{"formula": "calcium- and tantalum-codoped wurtzite GaN, with 25% and 12.5% of cation sites occupied, respectively", "case": "unstressed, disorder represented by a single Ga₃₀Ca₁₂Ta₆N₄₈ quasirandom cell", "xc": "r2SCAN+rVV10", "remark": "not checked against measurements; functionals disagree widely", "electromechanical coupling coefficient k_t² [%]": 0.4}
{"formula": "wurtzite GaN with Sr on 4.17% of the cation sites and Hf on 4.17% of the cation sites", "case": "stress-free, one quasi-random Ga44Sr2Hf2N48 cell", "xc": "LDA", "remark": "not checked against measurements", "electromechanical coupling coefficient k_t² [%]": 2.7}
{"formula": "hexagonal wurtzite Al₀.₆₇Sc₀.₃₃N having Zn on 18.8% of its cation sites and compensating vacancies on 6.25% of its N sites", "case": "unstressed, disorder represented by a single Al₂₃Sc₁₆Zn₉N₄₅ quasirandom cell", "xc": "r2SCAN+rVV10", "remark": "this method missed its lab check", "electromechanical coupling coefficient k_t² [%]": 21.6}
{"formula": "wurtzite Al0.75Sc0.25N with Zr on 6.25% of the cation sites and compensating vacancies on 2.08% of the cation sites", "case": "(0001) film at +1% biaxial strain, one quasi-random Al32Sc12Zr3N48 cell", "xc": "PBEsol", "remark": "the same calculation in r2SCAN+rVV10 missed its lab check", "electromechanical coupling coefficient k_t² [%]": 28.8}
{"formula": "magnesium- and hafnium-codoped wurtzite AlN, with 16.7% and 16.7% of cation sites occupied, respectively", "case": "film orientation (0001), -1% biaxial strain, Al₃₂Mg₈Hf₈N₄₈ simulation cell, one quasi-random structure", "xc": "r2SCAN+rVV10", "remark": "this method missed its lab check", "electromechanical coupling coefficient k_t² [%]": 13.9}
{"formula": "hexagonal wurtzite GaN having Mg on 6.25% of its cation sites and compensating vacancies on 2.08% of its N sites", "case": "unstressed, disorder represented by a single Ga₄₅Mg₃N₄₇ quasirandom cell", "xc": "PBEsol", "remark": "not checked against measurements", "electromechanical coupling coefficient k_t² [%]": 1.9}
{"formula": "calcium- and hafnium-codoped wurtzite AlN, with 8.33% and 8.33% of cation sites occupied, respectively", "case": "film orientation (0001), -3% biaxial strain, Al₄₀Ca₄Hf₄N₄₈ simulation cell, one quasi-random structure", "xc": "LDA", "remark": "the same calculation in r2SCAN+rVV10 missed its lab check", "electromechanical coupling coefficient k_t² [%]": 4.0}
{"formula": "wz-ZnO with a cation-site Cd concentration of 4.17%", "case": "unstressed, disorder represented by a single Zn₄₆Cd₂O₄₈ quasirandom cell", "xc": "PBEsol", "remark": "not checked against measurements", "electromechanical coupling coefficient k_t² [%]": 7.1}
{"formula": "wz-AlN with a cation-site Dy concentration of 33.3%", "case": "unstressed, disorder represented by a single Al₃₂Dy₁₆N₄₈ quasirandom cell", "xc": "r²SCAN", "remark": "the same calculation in r2SCAN+rVV10 missed its lab check", "electromechanical coupling coefficient k_t² [%]": 11.4}
{"formula": "lithium- and silicon-codoped wurtzite AlN, with 2.08% and 4.17% of cation sites occupied, respectively", "case": "unstressed, disorder represented by a single Al₄₅Si₂LiN₄₈ quasirandom cell", "xc": "LDA", "remark": "the same calculation in r2SCAN+rVV10 missed its lab check", "electromechanical coupling coefficient k_t² [%]": 8.2}
{"formula": "wurtzite GaN with Lu on 33.3% of the cation sites", "case": "(0001) film at +3% biaxial strain, one quasi-random Ga32Lu16N48 cell", "xc": "PBEsol", "remark": "not checked against measurements", "electromechanical coupling coefficient k_t² [%]": 20.6}
{"formula": "lithium- and hafnium-codoped wurtzite GaN, with 8.33% and 16.7% of cation sites occupied, respectively", "case": "unstressed, disorder represented by a single Ga₃₆Hf₈Li₄N₄₈ quasirandom cell", "xc": "PBEsol", "remark": "not checked against measurements", "electromechanical coupling coefficient k_t² [%]": 8.0}
{"formula": "indium- and gadolinium-codoped wurtzite AlN, with 12.5% and 12.5% of cation sites occupied, respectively", "case": "unstressed, disorder represented by a single Al₃₆In₆Gd₆N₄₈ quasirandom cell", "xc": "HSE06", "remark": "the same calculation in r2SCAN+rVV10 missed its lab check", "electromechanical coupling coefficient k_t² [%]": 7.8}
{"formula": "wurtzite AlN with Ca on 8.33% of the cation sites and Sn on 8.33% of the cation sites", "case": "stress-free, one quasi-random Al40Ca4Sn4N48 cell", "xc": "LDA", "remark": "the same calculation in r2SCAN+rVV10 missed its lab check", "electromechanical coupling coefficient k_t² [%]": 8.4}
{"formula": "wurtzite-type Al₀.₆₇Sc₀.₃₃N containing Si at 12.5% of cation sites and charge-balancing cation vacancies at 4.17% of cation sites", "case": "unstressed, disorder represented by a single Al₂₄Sc₁₆Si₆N₄₈ quasirandom cell", "xc": "HSE06", "remark": "the same calculation in r2SCAN+rVV10 missed its lab check", "electromechanical coupling coefficient k_t² [%]": 16.0}
{"formula": "wz-Al₀.₇₅Sc₀.₂₅N with a cation-site La concentration of 16.7%", "case": "film orientation (0001), +2% biaxial strain, Al₂₈Sc₁₂La₈N₄₈ simulation cell, one quasi-random structure", "xc": "r²SCAN", "remark": "the same calculation in r2SCAN+rVV10 missed its lab check", "electromechanical coupling coefficient k_t² [%]": 17.4}